Simulation summary

- (0001) face of beta-Si3N4 bearing 6.0 OH and 6.0 NH species per square nanometre, F atom (bonded to W; accepting 2 H bonds from O) of intact adsorbed WF6, coverage 0.67 per nm²: r2SCAN+rVV10 (remark: the surface is metastable, as it has a lower form; a bond of the surface opens) F–W bond length 2.03 Å, shortest H-bond length H···A (accepted from O) 1.76 Å, height above the topmost non-hydrogen atom of the adsorbate-free surface 0.9 Å
- α-cristobalite SiO2(101) surface with 4.9 single silanol groups per nm², F atom (in F4H3N2W; bonded to W; accepting an H bond from O; one of 3 alike) of the adsorbed product of the step O-WF5* + N2H4 → O-WF4(NHNH2)* + HF (earlier: WF6 binds at O-H and loses F as HF), coverage 0.61 per nm²: r2SCAN+rVV10 (remark: the product may have lower forms) F–W bond length 1.94 Å, H···A hydrogen-bond length (accepted from O) 1.73 Å, height above the topmost non-hydrogen atom of the adsorbate-free surface 1.3 Å
- fluorinated monoclinic HfO2(-111) with a surface F density of 18.3 × 10¹⁴ cm⁻², F atom (bonded to W, and to Hf of the surface) of intact adsorbed WF6, coverage 0.76 per nm²: r2SCAN+rVV10 (remark: the surface is metastable, as it has a lower form; a bond of the surface opens) F–W bond length 1.91 Å, fluorine–hafnium bond distance to the surface 2.40 Å, height above the topmost non-hydrogen atom of the adsorbate-free surface 0.1 Å